Computed values

r2SCAN gives orthorhombic Ca₂Pd₅PtAl₄ (space group #65) (remark: doubtful: the cell and its end members may not have kept one structure) a formation energy referenced to the P6/mmm phases of CaPt₃Al₂ and CaPd₃Al₂ of -5.579 meV atom⁻¹.

r2SCAN gives La2PtAl6Si4 (space group R-3m) an E_form of -0.61 eV per atom.

r2SCAN+rVV10 gives silver at the palladium position in cubic Pd₆Cu₂B (space group #225) (site fraction 1/24) (remark: doubtful) a DOS within ~0.4 eV of EF of 0.479 states/eV per atom.

PBEsol gives tetragonal Hf₄NiSn (space group #124) an average volume per atom of 19.7 Å^3/atom.

HSE06 predicts that the (001) face of tetragonal RhIn₄ (space group #123) (t_film = 12.0 Å) has a workfunction of 3.73 eV.

r2SCAN gives cobalt at the ruthenium position in tetragonal YRu₂Ga₂B (space group #123) (site fraction 1/8) a DOS within ~0.4 eV of EF of 0.351 states/eV per atom.

HSE06 predicts that orthorhombic TaW₃Mo₈ (space group #71) (remark: doubtful: it includes the strain energy of another functional's geometry) has an E_form of -0.06 eV per atom.

PBEsol gives the (100) face of tetragonal Sr₄PbSe₅ (space group #87) (t_film = 19.6 Å) a theoretical smallest direct gap of 1.933 eV.